Within DFT-PBEsol, Co2Pt2NiAl5 intermetallic (space group Amm2, orthorhombic) is found to have a formation energy of -0.72 eV/atom.
Neutral V_Sc in Sc2HfN2 (scandium hafnium nitride) (space group R-3m, rhombohedral) (35-atom cell) was studied in optB88-vdW, where its density of states within about 0.4 eV of the Fermi level equals 0.550 states/eV per atom.
The (11-20) surface plane of Na2ThP2 (sodium thorium phosphide) (space group P-3m1, trigonal) (10.9 Å film) was studied in r²SCAN-L (remark: doubtful: it includes the strain energy of another functional's geometry), where its surface energy equals 0.91 J/m2.
Within DFT-PBEsol, Au substituting for Ni (site 3 of 4) in Hf2Ni9Al (space group P4/mmm) (1 in 36) is found to have a lattice constant a of 3.673 Å, a lattice constant c of 10.74 Å, a mean distance from the doped site to its 12 nearest neighbours of 2.660 Å and a change in volume per atom of 1.286 %.